DFT results

[LAK + Landauer transport] chlorine at a Σ3 (112)[11̄0] symmetrical tilt grain boundary in face-centered cubic iridium, substituting for Ir, 5.52 solute atoms per nm² (remark: the same calculation in r2SCAN missed its lab check on pure metals' clean boundaries; may not be converged): specific resistance added to the clean boundary's = 0.287 fΩ m², specific resistance = 0.890 fΩ m², mean electron reflection probability = 63.7 %, Landauer conductance per area = 0.7153 ×10¹⁵ S/m²
[r2SCAN ΔSCF on r2SCAN+rVV10 geometries] fluorinated wurtzite ZnO(0001), with 5.6 bridging F per nm², surface O atom (bonded to 4 Zn; 2.0 Å below the surface's top heavy atom; one of 6 alike) (remark: its lab check passed, but had no case like this; the slab has an unscreened polarization field; the slab's own field lowers the top's lines by roughly 0.2 eV against the substrate's): core-level O 1s binding-energy shift (relative to the substrate's own line) = -0.17 eV, initial-state part of the O 1s shift (relative to the substrate's own line) = -0.42 eV